Calculated properties

hexagonal GaN, Cr_Ga center, charge 0, spin 3/2, about C1 symmetry, nucleus: Ga with 4 N at 1.95 to 1.96 Å, 3.2 Å from the atom with the most spin, mean of 2 alike | hybrid DFT (HSE06) | e²qQ/h for ⁶⁹Ga 2.80 MHz | EFG asymmetry (Vxx − Vyy)/Vzz 0.88 | Voronoi spin population of the atom 0.008 electrons | s-orbital spin population in the atom's PAW sphere 0.004 electrons | Np↑ − Np↓ in the atom's PAW sphere 0.005 electrons | d-orbital spin population in the atom's PAW sphere 0.001 electrons